Simulation summary

Within a fit to the RPA's screening (on r2SCAN's bands), O6TiZr2 (P4_2/mnm) is found to have a screening parameter of 1.41 Å⁻¹.
AuCu7P16 (P1) was studied in DD-r2SCANH with spin-orbit coupling, where its calculated band-gap energy equals 1.23 eV.